Calculated properties

* (11-20)-oriented hexagonal Ir3Zn surface in P-6m2, hexagonal, film 4.1 angstroms in thickness: DFT (PBEsol) DOS within ~0.2 eV of EF 1.454 states/eV per atom
* TiMo in Pmmn, (010) surface, 4.4 Å film: EAM (force field) specific surface energy 1.7 J/m²
* rhombohedral Ta3C2 in R-3c, rhombohedral: TM DOS within ~0.2 eV of EF 0.472 states/eV per atom
* In4Ga3PAs6 in P1, neutral As interstitial, 28-atom cell, from the pure elements: DFT (r2SCAN) E_f 2.9 eV
* Ti4Mo3 in C2/m, (001) surface, 10.4 Å film: HSEsol DOS within ~0.2 eV of EF 0.776 states/eV per atom
* HfOsP in P31m, neutral Os-on-Hf antisite, 27-atom cell: DFT (r2SCAN) DOS within ~0.4 eV of EF 0.378 states/eV per atom
* rhombohedral La3LuO6 in R-3, rhombohedral: hybrid DFT (HSE06) a-axis lattice constant 10.08 Å, c-axis length 11.69 Å
* ScHfZn2, (110) film, about 9 Å thick, with Ag for the outermost Hf: DFT (r2SCAN) work function Φ 3.8 eV
* (11-20)-oriented trigonal RaCoO6At surface in P312, trigonal, film 5.2 angstroms in thickness: r2SCAN+rVV10 calculated minimum direct energy gap 0.731 eV
* monoclinic Ba2GeP2 in P21/c, monoclinic: B1WC calculated widest band gap in the vicinity of the Fermi level 1.157 eV, calculated energy gap between occupied and unoccupied states 1.157 eV
* tetragonal ZrTiPd2Cu2Al2 in P-4m2, tetragonal, neutral copper on the palladium site (CuPd), 32-atom simulation cell: DFT (r2SCAN) DOS within ~0.4 eV of EF 0.394 states/eV per atom
* monoclinic Pd5Zn6 in C2/m, monoclinic, substitutional platinum on the palladium site (PtPd) (site 3 of 3), 1-in-15 replacement: OFR2 (remark: doubtful: it includes the strain energy of another functional's geometry) substitution energy E_sub -0.1 eV
* hexagonal SrPtGa in P-6m2, hexagonal, substitutional silicon on the gallium site (SiGa), 1-in-8 replacement: DFT (r2SCAN) DOS within ~0.4 eV of EF 0.617 states/eV per atom
* 4Hb-TaSe2 in P63/mmc, Fe substituting for Ta (site 2 of 2), 1 in 12: DFT-LDA (remark: doubtful: it includes the strain energy of another functional's geometry) substitution energy E_sub 1.3 eV
* (10-10)-oriented trigonal K2Pb2Ge2O7 surface in P-3, trigonal, film 15.0 angstroms in thickness: DFT (r2SCAN) calculated minimum direct energy gap 2.890 eV
* tetragonal Fe2GeSi in P4/mmm, tetragonal, substitutional aluminum on the silicon site (AlSi), 1-in-8 replacement: r2SCAN+SOC substitution energy E_sub -0.5 eV
* Ga5Al2Sb7 in R3m, neutral Ga vacancy (site 4 of 5), 42-atom cell, from the pure elements: DFT (PBEsol) (remark: doubtful: it relaxed to a cell whose proportions differ from the given one's by over 8%) E_f 2.0 eV
* AsP3 in Cm, Sn substituting for As, 1 in 12: optPBE-vdW substitution energy E_sub 0.3 eV
* (001)-oriented orthorhombic Ti2MoGe6 surface in C222, orthorhombic, film 20.1 angstroms in thickness: DFT-LDA work function Φ 4.1 eV
* orthorhombic Au5Ag6Cu in Immm, orthorhombic: DFT (PBEsol) DOS within ~0.4 eV of EF 0.269 states/eV per atom
* orthorhombic BaCoSi2 in Pmmn, orthorhombic: rev-vdW-DF2 DOS within ~0.2 eV of EF 0.547 states/eV per atom
* monoclinic Ta3TiC3Si in Cm, monoclinic: DFT (r2SCAN) DOS within ~0.2 eV of EF 0.297 states/eV per atom, GH 97.60 GPa, aggregate Young's modulus Y (VRH) 237.6 GPa, Hill-averaged Poisson ratio 0.217, polycrystalline longitudinal elastic wave velocity vl 5.206 km/s, aggregate shear-wave velocity VS 3.129 km/s
* (10-10)-oriented rhombohedral Sc4RhCu2Ga surface in R-3m, rhombohedral, film 4.0 angstroms in thickness: BLYP (remark: doubtful: it includes the strain energy of another functional's geometry) specific surface energy 1.2 J/m²
* AsTe2 in P-3m1: DFT (r2SCAN) calculated band gap Eg 0.0 eV